First-principles data

Ba4Pd8As4BiSb3 (Amm2, #38) was studied in DFT (r2SCAN), where its density of states within about 0.4 eV of the Fermi energy equals 0.401 states/eV per atom and its ΔH_mix relative to BaPd2AsSb (I4/mmm) and BaPd2AsBi (I4/mmm) equals 0.278 meV/atom.
Within N12, Ga_Al (site 4 of 4) in intermetallic Pt3Ni4Al7 (P4/mmm, #123) (x_Ga = 7.14%) is found to have a density of states within about 0.4 eV of the Fermi energy of 0.381 states/eV per atom.
Within DFT-PBEsol, TiNbW4N6 (Pmm2) is found to have a density of states within about 0.4 eV of the Fermi energy of 0.416 states/eV per atom.
Ni_Pd in intermetallic PdAg5 (Cmmm, #65) (1-in-6 replacement) was studied in DFT-PBEsol, where its density of states within about 0.4 eV of the Fermi energy equals 0.323 states/eV per atom.
Neutral V_Si (3-fold site) in yttrium gold silicide (Y2Au2Si3) (P2_1/m, #11) (28-atom simulation cell) was studied in vdW-DF2, where its density of states within about 0.4 eV of the Fermi energy equals 0.330 states/eV per atom.
Sn_Fe (next to 8 Fe) in iron silicide (Fe11Si5) (Pm-3m, #221) (x_Sn = 9.09%) was studied in optB88-vdW, where its density of states within about 0.4 eV of the Fermi energy equals 0.624 states/eV per atom, its DOS spin polarization near E_F equals 37.40 %, its total spin moment m_s of the cell equals 8.23 μ_B and its max. atomic spin moment m_s equals 2.586 μ_B.
Within DFT-PBEsol, neutral B_Se (5-fold site) in Hf3BSe3 (P2_1/m, #11) (28-atom simulation cell) (remark: doubtful: the average over energy may be far from the value at the Fermi level itself, and can even change the other way) is found to have a density of states within about 0.4 eV of the Fermi energy of 0.272 states/eV per atom.
silver nickel selenide (AgNi5Se8) (I-4m2, #119) was studied in DFT (r2SCAN), where its density of states within about 0.4 eV of the Fermi energy equals 0.619 states/eV per atom.
Within DFT-PBEsol, Y4Ni2Si3Ge (Cm, #8) is found to have a density of states within about 0.4 eV of the Fermi energy of 0.652 states/eV per atom and a ΔH_mix relative to Y2NiSi2 (C2/m) and Y2NiGe2 (C2/m) of 5.458 meV/atom.
A vanadium-on-tantalum substitution in tantalum tungsten molybdenum phosphide (TaWMoP3) (R3, #146) (1-in-4 replacement) was studied in DFT (r2SCAN), where its density of states within about 0.4 eV of the Fermi energy equals 0.446 states/eV per atom.
Within DFT-PBEsol, francium cobalt fluoride (FrCoF3) (P6_3/mmc, #194) is found to have a density of states within about 0.4 eV of the Fermi energy of 0.623 states/eV per atom, a DOS spin polarization near E_F of -99.99 % and a max. atomic spin moment m_s of 2.585 μ_B.
Within HISS, intermetallic Co4Pt3Mn2 (C2/m, #12) is found to have a density of states within about 0.4 eV of the Fermi energy of 0.290 states/eV per atom, a DOS spin polarization near E_F of -30.53 % and a max. atomic spin moment m_s of 4.100 μ_B.
Within hybrid DFT (HSE06), Ta_Mo in Sn2Mo2S7Te (Cm, #8) (1-in-6 replacement) is found to have a density of states within about 0.4 eV of the Fermi energy of 0.199 states/eV per atom.
Neutral V_Sr in strontium cobalt platinum nitride (Sr2CoPtN) (P4/mmm, #123) (30-atom simulation cell) was studied in MGGAC, where its density of states within about 0.4 eV of the Fermi energy equals 0.434 states/eV per atom.
Mn_Ir (site 2 of 2) in Zr2CrIr2CuAl2 (P-4m2, #115) (1-in-8 replacement) was studied in r²SCAN+rVV10 (remark: doubtful: the run may have ended in a false, metastable or unconverged electronic or spin state), where its density of states within about 0.4 eV of the Fermi energy equals 0.406 states/eV per atom, its DOS spin polarization near E_F equals 15.88 %, its total spin moment m_s of the cell equals 11.85 μ_B and its max. atomic spin moment m_s equals 3.205 μ_B.
CaFe2SiP (I4mm, #107) was studied in DFT (LDA), where its density of states within about 0.4 eV of the Fermi energy equals 0.775 states/eV per atom.
Neutral V_Ru in intermetallic Nb7Ru (I4/mmm, #139) (32-atom simulation cell) was studied in r²SCAN+D3(BJ)+SOC, where its density of states within about 0.4 eV of the Fermi energy equals 0.932 states/eV per atom.
Neutral Na_Ta (site 1 of 2) in sodium strontium tantalum oxide (NaSr2Ta3O9) (P-3m1, #164) (45-atom simulation cell) was studied in DFT (r2SCAN) (remark: doubtful: the average over energy may be far from the value at the Fermi level itself, and can even change the other way), where its density of states within about 0.4 eV of the Fermi energy equals 0.125 states/eV per atom.
Within r²SCAN+SOC, neutral Vac_N in tantalum niobium vanadium nitride (Ta2NbV3N6) (P-6, #174) (36-atom simulation cell) is found to have a density of states within about 0.4 eV of the Fermi energy of 0.324 states/eV per atom.
Within optPBE-vdW, barium zinc aluminum silicide (BaZnAlSi2) (I-4m2, #119) is found to have a density of states within about 0.4 eV of the Fermi energy of 0.375 states/eV per atom.
Within HSEsol, zirconium nickel silicide (ZrNiSi) (Imm2, #44) is found to have a density of states within about 0.4 eV of the Fermi energy of 0.439 states/eV per atom.
Within hybrid DFT (HSE06), a neutral H interstitial in W3CrCN3 (P3m1) (32-atom cell) is found to have a density of states within about 0.4 eV of the Fermi energy of 0.420 states/eV per atom.
Cd_Au (next to 2 In, 2 Sb and 2 Sn) in gold indium tin antimonide (Au4InSnSb2) (I4/mmm, #139) (1-in-16 replacement) was studied in DFT (LDA), where its density of states within about 0.4 eV of the Fermi energy equals 0.469 states/eV per atom.
Cu substituting for Pt (6-fold site) in Pt3Se4 (I41/amd) (1 in 12) was studied in DFT-PBEsol, where its density of states within about 0.4 eV of the Fermi energy equals 0.410 states/eV per atom.
Si_Bi in indium bismuthide (InBi) (P4/nmm, #129) (x_Si = 25%) was studied in DFT-PBEsol, where its density of states within about 0.4 eV of the Fermi energy equals 0.472 states/eV per atom.
Within HSE12s, Mg2In3MnS8 (R-3m) is found to have a density of states within about 0.4 eV of the Fermi energy of 0.133 states/eV per atom, a DOS spin polarization near E_F of 98.29 % and a max. atomic spin moment m_s of 4.414 μ_B.
Within hybrid DFT (HSE06), Nb7ReRh8 (Fmmm) (close pair) is found to have a density of states within about 0.4 eV of the Fermi energy of 0.613 states/eV per atom.
Ta substituting for Ti (site 1 of 2) in Ti (C2/m) (1 in 36) was studied in DFT-PBEsol, where its density of states within about 0.4 eV of the Fermi energy equals 1.427 states/eV per atom.
Within OFR2, Rh7Co (Fm-3m) (remark: not the ground state) is found to have a density of states within about 0.4 eV of the Fermi energy of 1.322 states/eV per atom, a DOS spin polarization near E_F of -1.07 % and a max. atomic spin moment m_s of 2.065 μ_B.
niobium vanadium selenide (NbVSe4) (C2/m, #12) was studied in r²SCAN+D3(BJ), where its density of states within about 0.4 eV of the Fermi energy equals 0.225 states/eV per atom, its DOS spin polarization near E_F equals -35.97 %, its max. atomic spin moment m_s equals 1.408 μ_B and its ΔH_mix relative to NbSe2 (P63/mmc) and VSe2 (P63/mmc) equals -7.887 meV/atom.
Within hybrid DFT (HSE06), La6Rh11PtGa3As9 (C222, #21) is found to have a density of states within about 0.4 eV of the Fermi energy of 0.510 states/eV per atom.
Within MS-B86bl, neutral Nb_W (next to 1 Mo, 4 Nb, 3 Ta and 6 W) in intermetallic TaNb3W3Mo (R3m, #160) (32-atom simulation cell) is found to have a density of states within about 0.4 eV of the Fermi energy of 0.766 states/eV per atom.